Computed values

Formula & Symmetry & System & Functional & Average volume per atom [Å³ per atom] \\
\hline
ZrHfGe$_{2}$O$_{8}$ & I-4 & -1.5% biaxial strain in the (001) plane & PBE & 10.5 \\